Simulation summary

Crystal; Case; Method; Remark; Adiabatic ionization energy [eV]
gaseous W(CO)3(PF3); name: tricarbonyl(trifluorophosphine)tungsten; ωB97M-V//ωB97X-D3(BJ); not checked against measurements; 7.90